Calculated properties

At the hybrid DFT (HSE06) level, the H_i-N_i associate in m-hafnium oxide (net spin 0 μB at charge 0 and 1 μB at charge -1) (remark: one charge is never the lowest (negative U); such values missed their lab check) shows a lattice relaxation energy in charge state 0, starting from the relaxed structure of charge state -1 of 2.94 eV, a mean number of phonons emitted (Huang–Rhys factor) on relaxing in charge state 0 from the charge -1 geometry of 51, an effective vibrational quantum ħΩ at charge 0 along the generalized coordinate Q between charge states 0 and -1 of 56 meV and an effective vibrational quantum ħΩ at charge -1 along the generalized coordinate Q between charge states 0 and -1 of 39 meV.
According to DFT (r2SCAN), the B_Si-H_i associate in beta-silicon nitride (net spin 0 μB at charge 0 and 1 μB at charge -1, in a metastable form at charge 0) (remark: a lower electronic state was found; one charge is never the lowest (negative U); such values missed their lab check) has a lattice relaxation energy in charge state 0, starting from the relaxed structure of charge state -1 of 4.22 eV.